Computed values

formula, symmetry, case, theory, remark, result
Co1 Cr1 V2, "P4/mmm, #123", "(110) face, 6.1 Å thick", r²SCAN, doubtful, density of states within about 0.2 eV of the Fermi level 1.009 states/eV per atom; spin polarisation near the Fermi level -21.81 %; largest spin moment on one atom 2.550 μB
Pd4 Pt5 Rh1, "P4/mmm, #123", -, r²SCAN, -, density of states within about 0.2 eV of the Fermi level 1.743 states/eV per atom
fluorite-type PtSn2, -, "(110) face, 9.1 Å thick", HSE12s+SOC, -, density of states within about 0.2 eV of the Fermi level 0.270 states/eV per atom
Pd5 Rh1, "P4/mmm, #123", "(110) face, 7.7 Å thick", r2SCAN+D3(BJ)-ATM, doubtful, density of states within about 0.2 eV of the Fermi level 1.913 states/eV per atom
Nb2WMo, Fm-3m, -, BEEF-vdW, -, density of states within about 0.2 eV of the Fermi level 0.602 states/eV per atom; mean Fermi velocity 7.868 10⁵ m/s
Co1 Cu1 Sn4, "P4/mmm, #123", "(101) face, 14.4 Å thick", LDA, -, density of states within about 0.2 eV of the Fermi level 0.511 states/eV per atom
Co1 Mn1 Sn4, -, "(100)-oriented slab, ~10 Å thick, outermost Sn replaced by Pb", HSE, -, density of states within about 0.2 eV of the Fermi level 0.375 states/eV per atom; spin polarisation near the Fermi level -21.30 %; largest spin moment on one atom 4.101 μB
C1 Mg2 N1 Ti4, "P-3m1, #164", "(11-20) face, 4.6 Å thick", r²SCAN, -, density of states within about 0.2 eV of the Fermi level 0.892 states/eV per atom
Co1 V1, "Pm-3m, #221", "(110) face, 12.1 Å thick", r²SCAN, doubtful, density of states within about 0.2 eV of the Fermi level 0.745 states/eV per atom; spin polarisation near the Fermi level 9.41 %; largest spin moment on one atom 1.797 μB
Hg1 Mn1 Te2, "R-3m, #166", -, LDA, -, density of states within about 0.2 eV of the Fermi level 0.375 states/eV per atom; mean Fermi velocity 6.165 10⁵ m/s; spin polarisation near the Fermi level 34.31 %; largest spin moment on one atom 3.629 μB
Ga2 Pd1 Sc4 Zn1, "R-3m, #166", "(11-20) face, 9.3 Å thick", r²SCAN, -, density of states within about 0.2 eV of the Fermi level 0.752 states/eV per atom
La3NiSi3, Imm2, "(010) surface, 6.5 Å film", HSE, -, density of states within about 0.2 eV of the Fermi level 0.891 states/eV per atom
NiHfAs2, -, "(100) film, about 10 Å thick (on the ordered crystal's own axes)", LDA, -, density of states within about 0.2 eV of the Fermi level 0.705 states/eV per atom
Al1 As1 Ga2 N2, "Imm2, #44", -, LDA, -, density of states within about 0.2 eV of the Fermi level 0.102 states/eV per atom
Sc4Rh2NiGa, R-3m, "(10-10) surface, 3.9 Å film", HSE, -, density of states within about 0.2 eV of the Fermi level 0.521 states/eV per atom
Nb1 Pd1 Si1, "Pnma, #62", "(010) face, 7.5 Å thick", optB88-vdW, -, density of states within about 0.2 eV of the Fermi level 0.763 states/eV per atom
Ru1 V3, "Cmcm, #63", -, vdW-DF3-opt1, -, density of states within about 0.2 eV of the Fermi level 0.574 states/eV per atom
TaMoSe4, Pmma, "sheet, 1 layer", vdW-DF2, -, density of states within about 0.2 eV of the Fermi level 0.627 states/eV per atom
Pt2 W1, "Cmcm, #63", -, r2SCAN+SOC, -, density of states within about 0.2 eV of the Fermi level 0.409 states/eV per atom
BaRu2As2, -, "(101) film, about 8 Å thick (on the ordered crystal's own axes), with P for the outermost As", BLYP, -, density of states within about 0.2 eV of the Fermi level 0.838 states/eV per atom
Sc5 Sn1 Te5, "C2/m, #12", "(100) face, 12.2 Å thick", BEEF-vdW, -, density of states within about 0.2 eV of the Fermi level 0.440 states/eV per atom
Mg1 Ni2 Ta1, "P4/mmm, #123", "(110) face, 8.7 Å thick", SG4, -, density of states within about 0.2 eV of the Fermi level 0.592 states/eV per atom
Au1 Fe2 Pd8, "C2/m, #12", "(001) face, 11.8 Å thick", HSE, -, density of states within about 0.2 eV of the Fermi level 0.356 states/eV per atom; spin polarisation near the Fermi level -43.29 %; largest spin moment on one atom 3.845 μB
Ge1 La4 Mg3, "P4/mmm, #123", "(110) face, 11.1 Å thick", GGA-PBEsol, -, density of states within about 0.2 eV of the Fermi level 0.939 states/eV per atom
Au2 Si2 Tb1, "I4/mmm, #139", "(100) face, 6.4 Å thick", HSE, -, density of states within about 0.2 eV of the Fermi level 0.360 states/eV per atom; spin polarisation near the Fermi level -5.18 %; largest spin moment on one atom 6.153 μB
Pd1 Sb1 Sr1, "P-6m2, #187", "(11-20) face, 6.8 Å thick", r2SCAN+D3(BJ)-ATM+SOC, -, density of states within about 0.2 eV of the Fermi level 0.838 states/eV per atom
Ag3 Si1 Te4, "Pmn21, #31", "(110) face, 11.3 Å thick", r2SCAN+SOC, -, density of states within about 0.2 eV of the Fermi level 0.505 states/eV per atom
CaCu2Si, R-3m, "(10-10) surface, 4.7 Å film", HSE, -, density of states within about 0.2 eV of the Fermi level 0.328 states/eV per atom
As2 Mn1 Y6, "P-62m, #189", -, r²SCAN, -, density of states within about 0.2 eV of the Fermi level 0.356 states/eV per atom; spin polarisation near the Fermi level 27.48 %; largest spin moment on one atom 3.855 μB
Au4 Ga2 In1, -, "(10-11)-oriented slab, roughly 11 angstroms thick, using the ordered phase's crystallographic axes, outermost gallium atoms replaced by tin", r²SCAN, -, density of states within about 0.2 eV of the Fermi level 0.357 states/eV per atom
Au5 Hf1, "C2/m, #12", "(100) face, 13.2 Å thick", GGA-PBEsol, -, density of states within about 0.2 eV of the Fermi level 0.478 states/eV per atom
Fe1 Pt4, "I4/m, #87", "(100) face, 6.1 Å thick", HSE, -, density of states within about 0.2 eV of the Fermi level 0.503 states/eV per atom; spin polarisation near the Fermi level -7.84 %; largest spin moment on one atom 3.821 μB